Calculations on a (110)-oriented D03 triiron aluminide surface with r2SCAN yield an adsorption energy of F by r2SCAN of -1.277 eV.
Calculations on a (001)-oriented Hf₈N₅ surface (P-4m2, no. 115) with r2SCAN yield an adsorption energy of F by r2SCAN of -2.333 eV.
With r2SCAN, we obtain for the (107) surface of FeCo6 (I4/mmm) (slab: large) an adsorption energy of F by r2SCAN of -1.161 eV.
Calculations on Fe₃Al₂Si₄ (Cmcm, no. 63) with r2SCAN (remark: −2.22 eV on another face) yield an adsorption energy of F by r2SCAN of -1.758 eV.
Calculations on a (001)-oriented NdFe₅Ga₇ surface (Imm2, no. 44) with r2SCAN yield an adsorption energy of F by r2SCAN of -1.427 eV.
With r2SCAN, we obtain for a (021)-oriented ZrTi₂O surface (Cmmm, no. 65) an adsorption energy of F by r2SCAN of -3.028 eV.
Calculations on the (001) surface of LiZr4N5 (I4/m) (slab: large) with r2SCAN yield an adsorption energy of F by r2SCAN of -1.981 eV.
Calculations on the (210) surface of MnFeGa (Pnma) with r2SCAN yield an adsorption energy of F by r2SCAN of -1.201 eV.
Calculations on the (001) surface of CuSi (Immm) with r2SCAN yield an adsorption energy of F by r2SCAN of -0.808 eV.
With r2SCAN, we obtain for Zr₂ZnN (P6₃/mmc, no. 194) (slab: large) an adsorption energy of F by r2SCAN of -2.98 eV.
Calculations on the (116) surface of TiGa2 (I41/amd) with r2SCAN yield an adsorption energy of F by r2SCAN of -1.711 eV.
With r2SCAN, we obtain for Hf5N2 (C2/c) an adsorption energy of F by r2SCAN of -3.18 eV.
Calculations on Pt2TiSi (P63/mmc) (slab: large) with r2SCAN (remark: −2.06 eV and −2.00 eV on other faces) yield an adsorption energy of F by r2SCAN of -2.784 eV.
With r2SCAN, we obtain for a (10-10)-oriented phi-Mn₃Al₁₀ surface (slab: large) an adsorption energy of F by r2SCAN of -1.795 eV.
Calculations on a (110)-oriented Ti₄MoTe₄ surface (I4/m, no. 87) with r2SCAN yield an adsorption energy of F by r2SCAN of -1.599 eV.
Calculations on a (0001)-oriented niobium tin carbide MAX phase surface with r2SCAN yield an adsorption energy of F by r2SCAN of -2.352 eV.